Q: What does r2SCAN meta-GGA give for orthorhombic SrMn2N3 (Cmcm, no. 63) (-2.25% (010) biaxial strain, out-of-plane dimension fixed)?
A: The average nearest-neighbor distance is 1.968 angstrom, the shortest Mn–neighbor distance in the first coordination shell is 1.756 angstrom and the maximum first-shell Mn–neighbour separation r_max is 1.912 angstrom.

Q: What does r2SCAN meta-GGA give for monoclinic Pt2Co2GeSi3 (Pm, no. 6) (shear strain of +5.4% between the [001] and [010] directions)?
A: The average nearest-neighbor distance is 2.312 angstrom, the shortest Si–neighbor distance in the first coordination shell is 2.250 angstrom and the maximum first-shell Si–neighbour separation r_max is 2.845 angstrom.

Task: estimate the DFT (PBEsol) result for monoclinic PuGe2 (C2/c, no. 15) (remark: doubtful: the cell's symmetry or starting geometry may have kept it from a lower structure).
Answer: average nearest-neighbor distance 2.630 angstrom, conventional unit cell angle β 109.6 °, shortest Ge–neighbor distance in the first coordination shell 2.419 angstrom and maximum first-shell Ge–neighbour separation r_max 2.508 angstrom

Q: What does HSE06 hybrid DFT give for orthorhombic Ag2CdSiSe2Te2 (Fmm2, no. 42) (+2% (001) biaxial strain, out-of-plane dimension fixed)?
A: The average nearest-neighbor distance is 2.530 angstrom, the shortest Se–neighbor distance in the first coordination shell is 2.313 angstrom and the maximum first-shell Se–neighbour separation r_max is 2.824 angstrom.